Simulation summary

rev-vdW-DF2 run on Cl loss from MoCl5* to give MoCl4* and Cl* on the Si-terminated (112) facet of tetragonal-phase MoSi2 already carrying 5.6 I adatoms per nm², 1.24 nm² cell (remark: this method missed its lab check on clean surfaces' barriers; the surface itself rearranges; the layer rearranges into a higher form than its reference, and a lower one may exist; the search may have missed a lower arrangement of the layer; any barrier to entering the layer is left out) finished: energy of the transition state relative to the gas-phase reactant = -0.78 eV
rev-vdW-DF2 run on decomposition of adsorbed RhCl(CO)2 to adsorbed RhCl(CO) and adsorbed CO on Rh(111) with 11.9 preadsorbed Al atoms per nm², 1.01 nm² cell (remark: this method missed its lab check on clean surfaces' barriers; the search may have missed a lower arrangement of the layer) finished: energy of the transition state relative to the gas-phase reactant = -3.42 eV, energy of the transition state less that on the clean surface, both relative to the gas = -0.13 eV
RPBE//rev-vdW-DF2 run on reaction Ni(acac)2* → Ni(CH3C(O)CC(CH3)O)(acac)* + H* on Al/Ni-terminated NiAl(110) precovered with 11.0 H per nm², 1.64 nm² cell, acac: acetylacetonate finished: energy of the transition state relative to the gas-phase reactant = 3.22 eV, energy of the transition state less that on the clean surface, both relative to the gas = 0.80 eV
RPBE//rev-vdW-DF2 run on the reaction SiH3Cl* → SiH3* + Cl* on Si-terminated Mo3Si(110) precovered with 17.0 O per nm², 1.35 nm² cell (remark: the layer has a lower arrangement that the search missed; the barrier may be too high, as the path starts above the reactants' lowest state; the surface itself rearranges; counts from the reactant's rearranged layer; the top may be too high, as its layer is in a higher form than the reactant's; the search may have missed a lower arrangement of the layer; may include a further rebuilding of the surface) finished: energy of the transition state relative to the gas-phase reactant = 3.51 eV
rev-vdW-DF2 run on H2O2(ads) → 2 OH(ads) on Mo(110) with 8.9 preadsorbed Cl atoms per nm², 1.12 nm² cell (remark: this method missed its lab check on clean surfaces' barriers; the barrier may be too high, as the path starts above the reactants' lowest state; the layer rearranges into a higher form than its reference, and a lower one may exist; the saddle is mainly another motion than the bond's breaking) finished: energy of the transition state relative to the gas-phase reactant = 0.71 eV
optB88-vdW//rev-vdW-DF2 run on surface reaction HCOOH* → CHOH* + O* over Ru(0001) at a chd coverage of 1.3 per nm², 1.59 nm² cell, chd: 1,3-cyclohexadiene (remark: the same calculation in rev-vdW-DF2 missed its lab check on clean surfaces' barriers; the search may have missed a lower arrangement of the layer; any barrier to entering the layer is left out) finished: energy of the transition state relative to the gas-phase reactant = -0.17 eV
optB88-vdW//rev-vdW-DF2 run on reaction IrCp(CO)2* → Ir(cyclo[CCHCHCHCH])(CO)2* + H* on Ir(100) (remark: the same calculation in rev-vdW-DF2 missed its lab check; it probably has a faster way to split) finished: energy of the transition state relative to the gas-phase reactant = -3.76 eV
r2SCAN+rVV10//rev-vdW-DF2 run on reaction Co(iPr-amd)2* → Co(iPr-amd)* + iPr-amd* on Co/Si-terminated CoSi(100) precovered with 10.2 H per nm², 1.56 nm² cell, iPr-amd: N,N'-diisopropylacetamidinate (remark: the same calculation in rev-vdW-DF2 missed its lab check on clean surfaces' barriers; the energy of spin polarization is rev-vdW-DF2's; only an estimate, as no saddle converged; the slab's lower magnetic state isn't used; may be bound too weakly, as this method favours another spin) finished: energy of the transition state relative to the gas-phase reactant = -1.63 eV
RPBE//rev-vdW-DF2 run on the reaction Sc(Me-amd)3* → Sc(Me-amd)2* + Me-amd* on Al/Sc-terminated Al3Sc(111) precovered with 2.5 CH3CH(CH2)CH3 per nm², 2.03 nm² cell, Me-amd: N,N'-dimethylacetamidinate finished: energy of the transition state relative to the gas-phase reactant = 3.51 eV, energy of the transition state less that on the clean surface, both relative to the gas = 3.13 eV
r2SCAN+rVV10//rev-vdW-DF2 run on the reaction HCl* → Cl* + H* on Al/Rh-terminated RhAl(110) precovered with 8.9 O per nm², 1.01 nm² cell (remark: the same calculation in rev-vdW-DF2 missed its lab check on clean surfaces' barriers; the saddle has no imaginary mode on a rigid slab; the surface itself rearranges; may include a further rebuilding of the surface; any barrier to entering the layer is left out; the top lies below the separated reactants or products) finished: energy of the transition state relative to the gas-phase reactant = -0.53 eV
RPBE//rev-vdW-DF2 run on dissociation of SiHCl3* into SiHCl2* and Cl* on the Si-terminated NiSi2(111) surface precovered with 15.6 Si atoms/nm², 1.15 nm² cell (remark: the saddle is mainly another motion than the bond's breaking) finished: energy of the transition state relative to the gas-phase reactant = 1.10 eV, energy of the transition state less that on the clean surface, both relative to the gas = 0.00 eV
RPBE//rev-vdW-DF2 run on the reaction Si2Cl6* → 2 SiCl3* on Ni/Si-terminated NiSi(010) (axes b < a < c) (remark: a lower path, on which other bonds change too, may exist; DFT didn't follow the whole path) finished: energy of the transition state relative to the gas-phase reactant = 1.37 eV
RPBE//rev-vdW-DF2 run on reaction AlH3(N(CH3)3)* → AlH2(N(CH3)3)* + H* on Al/Ir-terminated IrAl(110) precovered with 2.9 CH2CHCH2 per nm², 1.02 nm² cell (remark: only an estimate, as no saddle converged) finished: energy of the transition state relative to the gas-phase reactant = -1.09 eV, energy of the transition state less that on the clean surface, both relative to the gas = 1.51 eV
r2SCAN+rVV10//rev-vdW-DF2 run on conversion of the adsorbed copper complex Cu(dmap)2 into Cu(CH3N(CH3)CH2C(CH3)O)(dmap)* + H* on Al-terminated θ-CuAl2(001) bearing 2.7 C2H5 per nm², 1.83 nm² cell, dmap: 1-dimethylamino-2-propoxide (remark: the same calculation in rev-vdW-DF2 missed its lab check on clean surfaces' barriers; further bonds break past the saddle) finished: energy of the transition state relative to the gas-phase reactant = -3.17 eV
RPBE//rev-vdW-DF2 run on the reaction SiClI3* → SiI3* + Cl* on Co/Si-terminated CoSi2(110) (remark: a lower path, on which other bonds change too, may exist) finished: energy of the transition state relative to the gas-phase reactant = 0.65 eV
rev-vdW-DF2 run on reaction Ti(CH3)Cl3* → Ti(CH2)Cl3* + H* on Al-terminated γ-TiAl(110) precovered with 8.8 CH3 per nm², 1.37 nm² cell (remark: this method missed its lab check on clean surfaces' barriers; the layer has a lower arrangement that the search missed; the surface itself rearranges; the search may have missed a lower arrangement of the layer; may include a further rebuilding of the surface; the layer is metastable; any barrier to entering the layer is left out; only an estimate, as no saddle converged) finished: energy of the transition state relative to the gas-phase reactant = 0.12 eV